Calculated properties

| crystal | symmetry | system | theory | work function [eV] |
|---|---|---|---|---|
| TiCoNi2Al2 | - | slab cut parallel to the (010) plane, film thickness ~12 Å, plane indexed on the ordered lattice, Ge replacing the outermost Al atoms | r2SCAN | 4.78 |
| Ba2IrO4 | I4/mmm | (001) surface, 6.6 Å film | r2SCAN | 2.15 |
| Hf5Zn3 (110) surface | P4/mmm, No. 123 | 4.5 Å slab | PBEsol | 4.21 |
| Fe3Co2Ni3 (110) surface | P4mm, No. 99 | 5.2 Å slab | GAM | 4.39 |